Calculated properties

With r2SCAN, we obtain for tetragonal CoRh$_5$Al$_4$ [P4/mmm, no. 123] (remark: metallic, and in good metals electrons carry most of the heat) a B/G ratio of 1.89, a longitudinal sound velocity of 6.51 km s⁻¹, a shear-wave speed c$_s$ of 3.62 km s⁻¹, a mean acoustic wave velocity of 4.04 km s⁻¹, a T$_{Debye}$ of 509 K and an amorphous limit of the lattice thermal conductivity of 1.4 W/m·K. Calculations on triclinic Ti$_2$Ta$_4$Nb$_5$ [P-1, no. 2] with r2SCAN (remark: metallic, and in good metals electrons carry most of the heat) yield a B/G ratio of 4.16, a longitudinal sound velocity of 4.57 km s⁻¹, a shear-wave speed c$_s$ of 1.95 km s⁻¹, a mean acoustic wave velocity of 2.20 km s⁻¹, a T$_{Debye}$ of 251 K and an amorphous limit of the lattice thermal conductivity of 0.69 W/m·K. With r2SCAN, we obtain for tetragonal ThOs$_2$Ge$_2$ [I4/mmm, no. 139] (remark: metallic, and in good metals electrons carry most of the heat) a B/G ratio of 2.12, a longitudinal sound velocity of 4.60 km s⁻¹, a shear-wave speed c$_s$ of 2.48 km s⁻¹, a mean acoustic wave velocity of 2.77 km s⁻¹, a T$_{Debye}$ of 312 K and an amorphous limit of the lattice thermal conductivity of 0.76 W/m·K. Calculations on tetragonal ScMg$_2$TiCu$_4$ [P4/mmm, no. 123] with r2SCAN (remark: metallic, and in good metals electrons carry most of the heat) yield a B/G ratio of 1.97, a longitudinal sound velocity of 5.51 km s⁻¹, a shear-wave speed c$_s$ of 3.03 km s⁻¹, a mean acoustic wave velocity of 3.38 km s⁻¹, a T$_{Debye}$ of 406 K and an amorphous limit of the lattice thermal conductivity of 1.1 W/m·K. With r²SCAN+rVV10, we obtain for monoclinic protactinium(V) oxybromide [C2/m, no. 12] a B/G ratio of 2.08, a longitudinal sound velocity of 2.40 km s⁻¹, a shear-wave speed c$_s$ of 1.30 km s⁻¹, a mean acoustic wave velocity of 1.45 km s⁻¹, a T$_{Debye}$ of 141 K and an amorphous limit of the lattice thermal conductivity of 0.30 W/m·K. With r2SCAN, we obtain for monoclinic Sr$_2$Ru$_2$Ge$_2$C [C2/m, no. 12] (remark: metallic, and in good metals electrons carry most of the heat) a B/G ratio of 1.62, a longitudinal sound velocity of 4.38 km s⁻¹, a shear-wave speed c$_s$ of 2.55 km s⁻¹, a mean acoustic wave velocity of 2.83 km s⁻¹, a T$_{Debye}$ of 308 K and an amorphous limit of the lattice thermal conductivity of 0.71 W/m·K. With r2SCAN, we obtain for SrSnTeO6 [P-31c] a B/G ratio of 2.06, a longitudinal sound velocity of 5.49 km s⁻¹, a shear-wave speed c$_s$ of 2.98 km s⁻¹, a mean acoustic wave velocity of 3.32 km s⁻¹, a T$_{Debye}$ of 405 K and an amorphous limit of the lattice thermal conductivity of 1.1 W/m·K. With r2SCAN, we obtain for RbTaMoO6 [Imma] a B/G ratio of 1.36, a longitudinal sound velocity of 6.64 km s⁻¹, a shear-wave speed c$_s$ of 4.05 km s⁻¹, a mean acoustic wave velocity of 4.47 km s⁻¹, a T$_{Debye}$ of 535 K and an amorphous limit of the lattice thermal conductivity of 1.3 W/m·K. With r2SCAN, we obtain for tetragonal Mg$_4$Cu [I4/m, no. 87] (remark: metallic, and in good metals electrons carry most of the heat) a B/G ratio of 2.03, a longitudinal sound velocity of 5.36 km s⁻¹, a shear-wave speed c$_s$ of 2.92 km s⁻¹, a mean acoustic wave velocity of 3.26 km s⁻¹, a T$_{Debye}$ of 361 K and an amorphous limit of the lattice thermal conductivity of 0.86 W/m·K. With r2SCAN, we obtain for tetragonal YNbGe [P4/nmm, no. 129] (remark: metallic, and in good metals electrons carry most of the heat) a B/G ratio of 1.90, a longitudinal sound velocity of 5.23 km s⁻¹, a shear-wave speed c$_s$ of 2.91 km s⁻¹, a mean acoustic wave velocity of 3.24 km s⁻¹, a T$_{Debye}$ of 348 K and an amorphous limit of the lattice thermal conductivity of 0.80 W/m·K. With r²SCAN+U, we obtain for LiFePO4 [Pnma] a B/G ratio of 1.96, a longitudinal sound velocity of 6.82 km s⁻¹, a shear-wave speed c$_s$ of 3.76 km s⁻¹, a mean acoustic wave velocity of 4.19 km s⁻¹, a T$_{Debye}$ of 572 K and an amorphous limit of the lattice thermal conductivity of 1.7 W/m·K. Calculations on cubic IrAsTe [P2$_1$3, no. 198] with r2SCAN yield a B/G ratio of 1.49, a longitudinal sound velocity of 5.12 km s⁻¹, a shear-wave speed c$_s$ of 3.05 km s⁻¹, a mean acoustic wave velocity of 3.38 km s⁻¹, a T$_{Debye}$ of 371 K and an amorphous limit of the lattice thermal conductivity of 0.85 W/m·K. With r2SCAN, we obtain for Hf2Co3CuAl2 [P3m1] (remark: metallic, and in good metals electrons carry most of the heat) a B/G ratio of 1.81, a longitudinal sound velocity of 5.17 km s⁻¹, a shear-wave speed c$_s$ of 2.92 km s⁻¹, a mean acoustic wave velocity of 3.25 km s⁻¹, a T$_{Debye}$ of 395 K and an amorphous limit of the lattice thermal conductivity of 1.0 W/m·K. With r2SCAN, we obtain for tetragonal Rh$_4$Zn [I4/m, no. 87] (remark: metallic, and in good metals electrons carry most of the heat) a B/G ratio of 2.14, a longitudinal sound velocity of 5.82 km s⁻¹, a shear-wave speed c$_s$ of 3.12 km s⁻¹, a mean acoustic wave velocity of 3.48 km s⁻¹, a T$_{Debye}$ of 434 K and an amorphous limit of the lattice thermal conductivity of 1.2 W/m·K. With r²SCAN+rVV10, we obtain for HgSbAs [R3m] (remark: metallic, and in good metals electrons carry most of the heat) a B/G ratio of 1.88, a longitudinal sound velocity of 2.08 km s⁻¹, a shear-wave speed c$_s$ of 1.16 km s⁻¹, a mean acoustic wave velocity of 1.29 km s⁻¹, a T$_{Debye}$ of 126 K and an amorphous limit of the lattice thermal conductivity of 0.26 W/m·K. Calculations on Sr2BiAlTe5 [Cmc21] with r²SCAN+rVV10 yield a B/G ratio of 1.95, a longitudinal sound velocity of 3.23 km s⁻¹, a shear-wave speed c$_s$ of 1.78 km s⁻¹, a mean acoustic wave velocity of 1.98 km s⁻¹, a T$_{Debye}$ of 183 K and an amorphous limit of the lattice thermal conductivity of 0.36 W/m·K. Calculations on PrRu4As12 [Im-3] with r2SCAN (remark: metallic, and in good metals electrons carry most of the heat) yield a B/G ratio of 1.69, a longitudinal sound velocity of 5.64 km s⁻¹, a shear-wave speed c$_s$ of 3.24 km s⁻¹, a mean acoustic wave velocity of 3.60 km s⁻¹, a T$_{Debye}$ of 407 K and an amorphous limit of the lattice thermal conductivity of 0.97 W/m·K. With r2SCAN, we obtain for monoclinic TlAlV$_2$O$_8$ [C2/m, no. 12] a B/G ratio of 1.93, a longitudinal sound velocity of 5.58 km s⁻¹, a shear-wave speed c$_s$ of 3.09 km s⁻¹, a mean acoustic wave velocity of 3.44 km s⁻¹, a T$_{Debye}$ of 441 K and an amorphous limit of the lattice thermal conductivity of 1.2 W/m·K. Calculations on orthorhombic Rb$_3$VS$_4$ [Pnma, no. 62] with r²SCAN+rVV10 yield a B/G ratio of 2.33, a longitudinal sound velocity of 3.32 km s⁻¹, a shear-wave speed c$_s$ of 1.74 km s⁻¹, a mean acoustic wave velocity of 1.94 km s⁻¹, a T$_{Debye}$ of 187 K and an amorphous limit of the lattice thermal conductivity of 0.39 W/m·K. Calculations on orthorhombic La$_2$PdAgZn$_4$ [Amm2, no. 38] with r2SCAN (remark: metallic, and in good metals electrons carry most of the heat) yield a B/G ratio of 3.11, a longitudinal sound velocity of 3.77 km s⁻¹, a shear-wave speed c$_s$ of 1.79 km s⁻¹, a mean acoustic wave velocity of 2.01 km s⁻¹, a T$_{Debye}$ of 220 K and an amorphous limit of the lattice thermal conductivity of 0.55 W/m·K. Calculations on orthorhombic Zr$_2$Fe$_3$Ga$_4$ [Fmmm, no. 69] with r2SCAN (remark: metallic, and in good metals electrons carry most of the heat) yield a B/G ratio of 1.95, a longitudinal sound velocity of 5.40 km s⁻¹, a shear-wave speed c$_s$ of 2.98 km s⁻¹, a mean acoustic wave velocity of 3.32 km s⁻¹, a T$_{Debye}$ of 399 K and an amorphous limit of the lattice thermal conductivity of 1.0 W/m·K. Calculations on monoclinic terbium oxide hydroxide with r2SCAN yield a B/G ratio of 1.99, a longitudinal sound velocity of 5.26 km s⁻¹, a shear-wave speed c$_s$ of 2.89 km s⁻¹, a mean acoustic wave velocity of 3.22 km s⁻¹, a T$_{Debye}$ of 428 K and an amorphous limit of the lattice thermal conductivity of 1.2 W/m·K. Calculations on orthorhombic C$_6$H$_3$OP [Pnma, no. 62] with r²SCAN+rVV10 yield a B/G ratio of 1.95, a longitudinal sound velocity of 3.69 km s⁻¹, a shear-wave speed c$_s$ of 2.03 km s⁻¹, a mean acoustic wave velocity of 2.27 km s⁻¹, a T$_{Debye}$ of 283 K and an amorphous limit of the lattice thermal conductivity of 0.76 W/m·K. With r2SCAN, we obtain for cubic PdPtCuZn [F-43m, no. 216] (remark: metallic, and in good metals electrons carry most of the heat) a B/G ratio of 2.97, a longitudinal sound velocity of 4.56 km s⁻¹, a shear-wave speed c$_s$ of 2.20 km s⁻¹, a mean acoustic wave velocity of 2.47 km s⁻¹, a T$_{Debye}$ of 308 K and an amorphous limit of the lattice thermal conductivity of 0.87 W/m·K. With r2SCAN, we obtain for rhombohedral BaSr$_3$Al$_8$ [R3m, no. 160] (remark: metallic, and in good metals electrons carry most of the heat) a B/G ratio of 1.32, a longitudinal sound velocity of 5.29 km s⁻¹, a shear-wave speed c$_s$ of 3.24 km s⁻¹, a mean acoustic wave velocity of 3.58 km s⁻¹, a T$_{Debye}$ of 369 K and an amorphous limit of the lattice thermal conductivity of 0.79 W/m·K. With r²SCAN+U, we obtain for triclinic KFeAs$_2$O$_7$ [P-1, no. 2] a B/G ratio of 1.42, a longitudinal sound velocity of 4.70 km s⁻¹, a shear-wave speed c$_s$ of 2.84 km s⁻¹, a mean acoustic wave velocity of 3.13 km s⁻¹, a T$_{Debye}$ of 385 K and an amorphous limit of the lattice thermal conductivity of 0.98 W/m·K. Calculations on barium palladium rhodium oxide (BaPdRhO₆) [P312] with r2SCAN yield a B/G ratio of 2.75, a longitudinal sound velocity of 5.11 km s⁻¹, a shear-wave speed c$_s$ of 2.53 km s⁻¹, a mean acoustic wave velocity of 2.84 km s⁻¹, a T$_{Debye}$ of 343 K and an amorphous limit of the lattice thermal conductivity of 0.93 W/m·K. Calculations on cubic CuZnCr$_4$Te$_8$ [F-43m, no. 216] with r²SCAN+rVV10 (remark: metallic, and in good metals electrons carry most of the heat) yield a B/G ratio of 2.70, a longitudinal sound velocity of 3.83 km s⁻¹, a shear-wave speed c$_s$ of 1.91 km s⁻¹, a mean acoustic wave velocity of 2.14 km s⁻¹, a T$_{Debye}$ of 217 K and an amorphous limit of the lattice thermal conductivity of 0.49 W/m·K. With r2SCAN, we obtain for monoclinic ScZr$_5$N$_4$ [C2/m, no. 12] (remark: metallic, and in good metals electrons carry most of the heat) a B/G ratio of 1.75, a longitudinal sound velocity of 7.04 km s⁻¹, a shear-wave speed c$_s$ of 4.01 km s⁻¹, a mean acoustic wave velocity of 4.46 km s⁻¹, a T$_{Debye}$ of 545 K and an amorphous limit of the lattice thermal conductivity of 1.4 W/m·K. Calculations on tetragonal ScIr$_4$Ga$_3$ [P4/mmm, no. 123] with r2SCAN (remark: metallic, and in good metals electrons carry most of the heat) yield a B/G ratio of 2.78, a longitudinal sound velocity of 4.75 km s⁻¹, a shear-wave speed c$_s$ of 2.34 km s⁻¹, a mean acoustic wave velocity of 2.63 km s⁻¹, a T$_{Debye}$ of 321 K and an amorphous limit of the lattice thermal conductivity of 0.89 W/m·K. Calculations on KPb [I41/acd] with r2SCAN yield a B/G ratio of 1.59, a longitudinal sound velocity of 2.16 km s⁻¹, a shear-wave speed c$_s$ of 1.26 km s⁻¹, a mean acoustic wave velocity of 1.40 km s⁻¹, a T$_{Debye}$ of 122 K and an amorphous limit of the lattice thermal conductivity of 0.22 W/m·K. With r2SCAN, we obtain for orthorhombic AgPdTe$_2$ [Pmma, no. 51] (remark: metallic, and in good metals electrons carry most of the heat) a B/G ratio of 4.65, a longitudinal sound velocity of 3.50 km s⁻¹, a shear-wave speed c$_s$ of 1.43 km s⁻¹, a mean acoustic wave velocity of 1.62 km s⁻¹, a T$_{Debye}$ of 169 K and an amorphous limit of the lattice thermal conductivity of 0.43 W/m·K.